Computed values

## dimerized Si(100) (2×1) with a single H chemisorbed on every dimer atom, one impact of a neutral 25 eV Kr atom, incident at 0° to the surface normal, trajectory 1.92 Å and 0.14 Å from two Si atoms at depths of 1.2 Å and 2.5 Å below the top respectively, 0 K slab, snapshot at peak projectile force
r²SCAN+rVV10 on r²SCAN geometries results
remark: not checked against measurements; one trajectory, not a mean
relative potential energy (reference: substrate at rest, projectile far from the surface): 10.90 eV

## bare monoclinic HfO2(-111), one impact of a neutral 25 eV N atom, incident along the normal, on a line that passes 0.80 Å from O 1.2 Å below the top and 1.59 Å from Hf 1.2 Å below the top, slab at 0 K, at the moment of the greatest force on the projectile
PBEsol on r²SCAN geometries results
remark: not checked against measurements; one trajectory, not a mean
relative potential energy (reference: substrate at rest, projectile far from the surface): 8.04 eV